Computed values

Formula	Symmetry	System	Theory	Remark	Result
ZrHfPb₂O₆	R3̄, #148	-	hybrid DFT (HSE06)	-	photon energy at which the absorption coefficient reaches 10 μm⁻¹ 4.400 eV; optical reflectivity at a wavelength of 589 nm 15.88 %; real part of the complex refractive index at 589 nm 2.325; optical extinction coefficient at a wavelength of 589 nm 0.000; real part of the complex refractive index at 193 nm 3.028; optical extinction coefficient at a wavelength of 193 nm 1.506
gallium monoselenide (GaSe)	-	S_Se center (site 1 of 3) in a sheet, 1 in 18	HSEsol	-	computed largest spacing between adjacent energy levels near the Fermi level 2.693 eV; computed energy gap between occupied and unoccupied states 2.693 eV
SnCsSb	C2/m, #12	neutral V_Sn center, 36-atom cell, from the pure elements	r2SCAN+SOC	doubtful: it includes the strain energy of another functional's geometry	E_f 0.74 eV
SnAu₂Ba₂ (010)	Immm, #71	9.6 Å film	DFT (r2SCAN)	-	work function 3.26 eV
Pt₈Te (001)	I4/mmm, #139	7.9 Å film	r2SCAN+SOC	-	work function 5.35 eV
AuIn₃Sr₄N₄	I4mm, #107	-	hybrid DFT (HSE06)	-	computed bandgap energy 0.00 eV
Mg2ZnCdS3Se	Amm2	-	rSCAN	-	computed bandgap energy 2.10 eV
Al₈ZnNi₆	R3̄, #148	neutral Ni_Al center (6-fold site), 60-atom cell	hybrid DFT (HSE06)	-	near-Fermi-level density of states (DOS, window half-width ≈ 0.4 eV) 0.286 states/eV per atom
NaGeP	P63mc	neutral P vacancy, 24-atom cell, from the pure elements	PET-OMat-S (machine-learned potential)	-	E_f 1.40 eV
PbSnSe2	Cmmm	(001) surface, 15.1 Å film	r2SCAN+rVV10	-	conduction band minimum below the vacuum level 3.70 eV
Sc₄AsSe₄ (110)	I4/m, #87	18.0 Å film	hybrid DFT (HSE06)	-	computed bandgap energy 0.00 eV
Ir2AuTe4	Fd-3m	-	BEEF-vdW	-	near-Fermi-level density of states (DOS, window half-width ≈ 0.4 eV) 0.383 states/eV per atom